Nb7B4C4 (Immm), r2SCAN structure, axes a < b < c by HSE06 + Boltzmann transport with a constant mean free path (remark: the same calculation in r2SCAN missed its lab check; so anisotropic that a polycrystal's value can lie far from the mean) -> ordinary RH (B ∥ a, B → 0, 295 K) -6.97 ×10⁻¹⁰ m³/C, low-field Hall coefficient R0 for H ∥ b at T = 295 K -6.69 ×10⁻¹⁰ m³/C, low-field ordinary Hall coeff. (295 K, B ∥ c, n-type negative) -2.48 ×10⁻¹⁰ m³/C, directionally averaged low-field Hall coefficient R0 at T = 295 K -5.38 ×10⁻¹⁰ m³/C